DFT results

When a Ru(0001) coating on tetragonal zirconia-structured ZrO$_{2}$(001) is calculated with r2SCAN+rVV10, the interfacial spacing d is 1.79 Å. We ran r2SCAN+rVV10 with HSE06 band edges on the AgInS$_{2}$(110)/CdGeAs$_{2}$(110) heterojunction (remark: not checked against measurements) and found that its valence band step from CdGeAs$_{2}$ to AgInS$_{2}$ is -0.91 eV and its conduction band step from CdGeAs$_{2}$ to AgInS$_{2}$ is 0.09 eV. We ran r2SCAN+rVV10 on Au(001) on Li2O(110) (antifluorite structure) and found that its interfacial spacing d is 2.27 Å. We ran r2SCAN+rVV10 on AgGaS$_{2}$(101) on SiGe(110) and found that its separation work is 1.34 J/m^2, its minimum interfacial distance is 2.21 Å and its interface dipole Δ is -0.05 eV. When a NiAl(110) coating on HfSi$_{2}$(101) is calculated with r2SCAN+rVV10, the interfacial spacing d is 1.92 Å. We ran r2SCAN+rVV10 with HSE06 band edges on Pm-3m Sr3BiN(100) on Pbca HfO2(010) and found that its valence band step from HfO$_{2}$ to Sr$_{3}$BiN is 3.96 eV and its conduction band step from HfO$_{2}$ to Sr$_{3}$BiN is -1.32 eV. When an Ag$_{3}$Zr electrode on a-HfO$_{2}$ is calculated with r2SCAN with HSE06 band edges (remark: a learned potential made the glass; doubtful), the p-type SBH is 4.143 eV. When the RuAl$_{2}$(001)/KO(111) heterojunction is calculated with r2SCAN+rVV10 with HSE06 band edges, the valence band step from KO to RuAl$_{2}$ is 1.18 eV and the conduction band step from KO to RuAl$_{2}$ is -2.47 eV.